When a free-standing 3.1 nm thick (111) film of Cu (Fm-3m) (15 atomic layers, with 9 O atoms/nm² adsorbed in an ordered layer on the top face, 300 K, current along [10-1]) is calculated with PBEsol on rescaled r2SCAN geometries (remark: not checked against measurements; functionals differ widely on its moments), the ballistic conductance per unit width is 34.6 G₀/nm, the ballistic conductance normalised to cross-sectional area is 0.868 ×10¹⁵ S/m², the ballistic conductance per unit area normalised by its bulk value is 0.734, the relative conductivity σ/σ$_{bulk}$ (constant-τ approximation, same τ for both) is 0.555 and the ballistic conductance relative to the clean film along the same crystal direction is 0.738.